Sr2CuO2Br2 (I4/mmm, no. 139)
functional: r²SCAN+rVV10
layer thickness between outermost atomic planes: 6.26 Å
layer strain upon isolation from the bulk: -0.7 %
interlayer spacing in the crystal: 8.62 Å
d_min (interlayer, atom to atom): 3.76 Å

NaCl·H2O (Pmma, no. 51)
functional: r²SCAN+rVV10
layer thickness between outermost atomic planes: 4.69 Å
interlayer spacing in the crystal: 5.25 Å
d_min (interlayer, atom to atom): 2.21 Å

CoTeSe (P3m1, no. 156)
functional: r²SCAN+rVV10
layer thickness between outermost atomic planes: 2.87 Å
layer strain upon isolation from the bulk: -4.4 %
interlayer spacing in the crystal: 5.37 Å
d_min (interlayer, atom to atom): 3.48 Å

ordered FeTe0.5Se0.5 (P4mm, no. 99)
functional: r²SCAN+rVV10
layer thickness between outermost atomic planes: 3.43 Å
layer strain upon isolation from the bulk: 0.0 %
interlayer spacing in the crystal: 6.10 Å
d_min (interlayer, atom to atom): 3.82 Å

Nb2PdSe6 (C2/m)
functional: r²SCAN+rVV10
layer thickness between outermost atomic planes: 3.89 Å
interlayer spacing in the crystal: 6.21 Å
d_min (interlayer, atom to atom): 3.51 Å

SrCaPdZn (R3m)
functional: r²SCAN+rVV10
layer thickness between outermost atomic planes: 3.76 Å
layer strain upon isolation from the bulk: 0.7 %
interlayer spacing in the crystal: 7.44 Å
d_min (interlayer, atom to atom): 4.34 Å

Zr3SbSe8 (R-3m, no. 166)
functional: r²SCAN+rVV10
layer thickness between outermost atomic planes: 3.12 Å
layer strain upon isolation from the bulk: 0.0 %
interlayer spacing in the crystal: 6.27 Å
d_min (interlayer, atom to atom): 3.83 Å

HoTmGeBr2 (P3m1, no. 156)
functional: r²SCAN+rVV10
layer thickness between outermost atomic planes: 6.60 Å
layer strain upon isolation from the bulk: 0.0 %
interlayer spacing in the crystal: 9.73 Å
d_min (interlayer, atom to atom): 3.92 Å

MnGaBrCl4 (C2/m, no. 12)
functional: r²SCAN+U+rVV10
layer thickness between outermost atomic planes: 3.78 Å
interlayer spacing in the crystal: 5.99 Å
d_min (interlayer, atom to atom): 3.63 Å

RhGeS3 (P2_1/m, no. 11)
functional: r²SCAN+rVV10
layer thickness between outermost atomic planes: 5.66 Å
interlayer spacing in the crystal: 8.62 Å
d_min (interlayer, atom to atom): 3.63 Å

As4Se2S3 (C2/c)
functional: r²SCAN+rVV10
layer thickness between outermost atomic planes: 3.28 Å
interlayer spacing in the crystal: 5.58 Å
d_min (interlayer, atom to atom): 3.30 Å

TiTa2Se6 (titanium tantalum selenide) (C2/m, no. 12)
functional: r²SCAN+rVV10
layer thickness between outermost atomic planes: 3.23 Å
interlayer spacing in the crystal: 6.38 Å
d_min (interlayer, atom to atom): 3.73 Å

tantalum diselenide (P6_3mc, no. 186)
functional: r²SCAN+rVV10
layer thickness between outermost atomic planes: 3.33 Å
layer strain upon isolation from the bulk: 0.0 %
interlayer spacing in the crystal: 6.47 Å
d_min (interlayer, atom to atom): 3.71 Å

MnSbSe4 (P2/m, no. 10)
functional: r²SCAN+rVV10
layer thickness between outermost atomic planes: 3.08 Å
interlayer spacing in the crystal: 5.90 Å
d_min (interlayer, atom to atom): 3.51 Å

La2C (lanthanum carbide) (Cmce, no. 64)
functional: r²SCAN+rVV10
layer thickness between outermost atomic planes: 2.90 Å
interlayer spacing in the crystal: 6.88 Å
d_min (interlayer, atom to atom): 4.39 Å

CrIrTe (Amm2)
functional: r²SCAN+rVV10
layer thickness between outermost atomic planes: 5.46 Å
interlayer spacing in the crystal: 8.30 Å
d_min (interlayer, atom to atom): 3.94 Å